Ga4Se3S (#156), neutral Ga-site vacancy (site 3 of 4), supercell size: 32 atoms; DFT (LDA) (remark: doubtful); net spin magnetization integrated over the cell 0.009 Bohr magnetons; largest on-site spin moment 0.001 Bohr magnetons
MnMoO4 (manganese molybdate) (#13), Ta substitutional on Mo, 1 out of 4; DFT (LDA) (remark: not the ground state; doubtful: the moment doesn't fit the electron count, so bands are partly filled on this k-mesh); net spin magnetization integrated over the cell 10.01 Bohr magnetons; largest on-site spin moment 2.099 Bohr magnetons
Mg4HgS5 (#8), Cl substitutional on S (site 2 of 5), 1 out of 15; LAK (remark: doubtful: the moment doesn't fit the electron count, so bands are partly filled on this k-mesh); net spin magnetization integrated over the cell 0.556 Bohr magnetons; largest on-site spin moment 0.059 Bohr magnetons
SnZnCdO4 (#51), neutral Sn-site vacancy, supercell size: 28 atoms; DFT (PBEsol) (remark: doubtful: the moment doesn't fit the electron count, so bands are partly filled on this k-mesh); net spin magnetization integrated over the cell 3.751 Bohr magnetons; largest on-site spin moment 0.672 Bohr magnetons
MnK2S2 (#72), Br substitutional on S, with 25% bromine; RPBE; net spin magnetization integrated over the cell 9 Bohr magnetons; largest on-site spin moment 3.668 Bohr magnetons
HfZrO4 (HZO) (#115), N substitutional on O (next to 2 Hf), 6.25% N doping, -1% biaxial strain in the (001) plane; DFT (PBE); net spin magnetization integrated over the cell 1 Bohr magnetons; largest on-site spin moment 0.415 Bohr magnetons
CsSb2S4 (#2), neutral Cs-site vacancy, supercell size: 28 atoms; DFT (r2SCAN); net spin magnetization integrated over the cell 0.999 Bohr magnetons; largest on-site spin moment 0.295 Bohr magnetons
InAlN2 (I-42d), Pb substituting for In, 1 in 8; r²SCAN+rVV10 (remark: doubtful); net spin magnetization integrated over the cell 0.375 Bohr magnetons; largest on-site spin moment 0.062 Bohr magnetons
Li2TaNbO6 (R3), Zr substituting for Nb, 1 in 4; DFT (PBEsol) (remark: doubtful); net spin magnetization integrated over the cell 0.999 Bohr magnetons; largest on-site spin moment 0.109 Bohr magnetons
alpha-gallium nitride, C substitutional on N, 1 out of 18; DFT (PBEsol) (remark: doubtful); net spin magnetization integrated over the cell 0.000 Bohr magnetons; largest on-site spin moment 0.000 Bohr magnetons
Zn2InAl3O8 (Cm), Li substituting for Zn (site 2 of 2), 1 in 4; DFT (PBE); net spin magnetization integrated over the cell 1 Bohr magnetons; largest on-site spin moment 0.158 Bohr magnetons
AlGaIn2N4 (#8), neutral Al-site vacancy, supercell size: 32 atoms; DFT (PBE) (remark: doubtful: the moment doesn't fit the electron count, so bands are partly filled on this k-mesh); net spin magnetization integrated over the cell 2.855 Bohr magnetons; largest on-site spin moment 0.502 Bohr magnetons
SnSi5C6 (#5), neutral C self-interstitial, supercell size: 36 atoms; DFT (PBEsol) (remark: doubtful: the moment doesn't fit the electron count, so bands are partly filled on this k-mesh); net spin magnetization integrated over the cell 1.396 Bohr magnetons; largest on-site spin moment 0.328 Bohr magnetons
Si5GeN8 (#6), In substitutional on Si (site 1 of 5), 1 out of 10; DFT (r2SCAN); net spin magnetization integrated over the cell 0.998 Bohr magnetons; largest on-site spin moment 0.235 Bohr magnetons
K2TaNbO6 (Fm-3m), neutral O vacancy, 30-atom cell; DFT (PBEsol) (remark: doubtful: the moment doesn't fit the electron count, so bands are partly filled on this k-mesh); net spin magnetization integrated over the cell 1.019 Bohr magnetons; largest on-site spin moment 0.255 Bohr magnetons
Zn3Cd3S5Se (#156), neutral Zn-site vacancy (site 3 of 3), supercell size: 36 atoms; DFT (PBEsol) (remark: doubtful: the moment doesn't fit the electron count, so bands are partly filled on this k-mesh); net spin magnetization integrated over the cell 1.542 Bohr magnetons; largest on-site spin moment 0.162 Bohr magnetons
ilmenite nickel titanate, neutral O-site vacancy, supercell size: 40 atoms; DFT (PBEsol) (remark: not the ground state); net spin magnetization integrated over the cell 14 Bohr magnetons; largest on-site spin moment 1.446 Bohr magnetons
Pb2SnSi3Ge6 (#157), neutral Pb-site vacancy, supercell size: 36 atoms; r²SCAN+rVV10 (remark: doubtful); net spin magnetization integrated over the cell 0.002 Bohr magnetons
MgGeO3 (C2/m), neutral Mg vacancy, 30-atom cell; DFT (PBE); net spin magnetization integrated over the cell 2 Bohr magnetons; largest on-site spin moment 0.420 Bohr magnetons
LaKO2 (#166), Cr substitutional on La, 1 out of 7; DFT (PBEsol); net spin magnetization integrated over the cell 3 Bohr magnetons; largest on-site spin moment 2.792 Bohr magnetons
Li8PbO6 (octalithium plumbate) (#148), neutral Li self-interstitial, supercell size: 30 atoms; TPSS (remark: doubtful); net spin magnetization integrated over the cell 0.125 Bohr magnetons; largest on-site spin moment 0.027 Bohr magnetons
MoSSe, P substitutional on S in a sheet, at an equibiaxial in-plane strain of +1%, 1 of every 12 replaced; DFT (PBEsol); net spin magnetization integrated over the cell 1 Bohr magnetons; largest on-site spin moment 0.200 Bohr magnetons
SnMg2SiN4 (#82), neutral N self-interstitial, supercell size: 32 atoms; PW91; net spin magnetization integrated over the cell 1 Bohr magnetons; largest on-site spin moment 0.452 Bohr magnetons
VF4, Sc substituting for V in a sheet, 1 in 4; DFT (PBEsol); net spin magnetization integrated over the cell 2 Bohr magnetons; largest on-site spin moment 0.875 Bohr magnetons